Formula	Space group	Theory	Result
monoclinic LiCuFeSnS$_{4}$(101)	Pm	r²SCAN	surface energy 0.29 J/m²
trigonal Mg$_{3}$Al$_{2}$N$_{4}$	P$\bar{3}$m1	HSE06	electronic permittivity 4.59; lowest optical vibration at Γ 154 cm⁻¹; highest vibration at Γ, with the longitudinal shift 915 cm⁻¹
cubic NiIr$_{3}$	Pm$\bar{3}$m	r²SCAN	net magnetic moment 0.60 μB per atom
trigonal BaCd$_{2}$Sb$_{2}$	P$\bar{3}$m1	r²SCAN	net magnetic moment 0.00 μB per atom